## Mg<sub>2</sub>CdZnTe<sub>3</sub>Se in #25
HSE06 results
hole effective mass (harmonic mean over directions): 0.560 mₑ
formation energy referenced to the Pmm2 phases of Mg<sub>2</sub>CdZnTe<sub>4</sub> and Mg<sub>2</sub>CdZnSe<sub>4</sub>: 16.32 meV/atom